DFT results

When Ag2Mn3VO8 (R-3m) is calculated with DFT-PBEsol, the enthalpy of formation is -1.47 eV per atom.
We ran WC on Hf3TiO8 (P-4m2) (remark: doubtful: it includes the strain energy of another functional's geometry) and found that its enthalpy of formation is -3.48 eV per atom.
When hexagonal K3Sb is calculated with MS2 (remark: doubtful: it includes the strain energy of another functional's geometry), the enthalpy of formation is -0.42 eV per atom. In the lab, it shows a formation enthalpy of -45 kcal/mol (Na3Bi type, 298 K).
When β-PbO2 (P4_2/mnm) is calculated with DFT-PBE, the enthalpy of formation is -0.83 eV per atom. Measurements on PbO2 (P42/mnm) find a formation enthalpy of -277.4 kJ/mol, or -0.9584 eV/atom (plattnerite, 298.15 K).